DFT results

α-germanium monoselenide (space group Pnma), uniaxially strained by -1.5% along [010] by TM → mean electron effective mass 0.26 electron masses
Cd5Be3S7Te (space group Cm) by r2SCAN meta-GGA → mean electron effective mass 0.22 electron masses
Ca₂Sr₂NaB₃N₆ (space group Fmmm) by AM05 → mean electron effective mass 0.39 electron masses
wolframite InTaO4 (space group P2/c), -3% uniaxial strain along [100], other dimensions held by LAK → mean electron effective mass 1.15 electron masses
tungsten diselenide (space group P6̄m2), +3% (0001) biaxial strain by r2SCAN+rVV10 → mean electron effective mass 0.44 electron masses
CsCl-type strontia by TASK → mean electron effective mass 0.54 electron masses [experimental value: SrO (Fm-3m): electron mass = 0.77 m_e (polaron, Hall mobility)]
Pt₂SnO₆ (space group C2/m) by HLE16 (remark: doubtful) → mean electron effective mass 2.10 electron masses
beta-SnSe (space group Cmcm) by r2SCAN+rVV10 (remark: doubtful: the gap is so narrow that the bands may be inverted) → mean electron effective mass 0.19 electron masses
CsRbH2Cl4 (space group I422) by DFT-LDA → mean electron effective mass 0.42 electron masses
Na₃TeF (space group Pm3̄m), +1.5% biaxial strain parallel to (001), zero out-of-plane strain by PBEsol+D3(BJ) → mean electron effective mass 0.23 electron masses
C5H9NO6S (space group P-1) by HSE06+D3 (remark: doubtful) → mean electron effective mass 4.00 electron masses
LaGaO3 (space group Pm-3m) by vdW-DF → mean electron effective mass 0.74 electron masses
tetragonal silver thiogallate, -0.8% (100) biaxial strain by HSE06 hybrid DFT → mean electron effective mass 0.19 electron masses
CrW₃O₁₂ (space group Cm) by DFT (PBEsol) → mean electron effective mass 0.60 electron masses
Pb2Cd4Se3Te3 (space group Cm), at 3 GPa by r2SCAN meta-GGA → mean electron effective mass 0.45 electron masses
SnAlAgSe₄ (space group I4̄) by DFT (PBEsol) → mean electron effective mass 0.14 electron masses
C10H10F6IN2P (space group C2/m), -1% biaxial strain in the (100) plane by r2SCAN+D4 (remark: doubtful) → mean electron effective mass 2.41 electron masses
C₄H₄N₂O₃ (space group P1̄), under 1.5 GPa pressure by r2SCAN+D3(BJ) → mean electron effective mass 2.01 electron masses
BrI (space group Cmcm), -2% (001) biaxial strain by r2SCAN+D3(BJ) → mean electron effective mass 0.73 electron masses
MoCl₆ (space group P3̄1m) by r2SCAN+D3(BJ) → mean electron effective mass 1.02 electron masses
Hg₂Ag₃CuSi₂S₈ (space group P1), under 1 GPa pressure by DFT (PBEsol) → mean electron effective mass 0.15 electron masses
C₁₂H₁₈Cd₂Cl₄N₆Se₂ (space group P1̄) by HSE06+D3(BJ) (remark: doubtful) → mean electron effective mass 2.90 electron masses
CB₄Cl₆O (space group R3m) by HSE06+D3 (remark: doubtful: the result may have an error that comes from the set-up or the analysis) → mean electron effective mass 2.53 electron masses
Ba₂Ca₂PBiS (space group I4mm) by rSCAN → mean electron effective mass 0.24 electron masses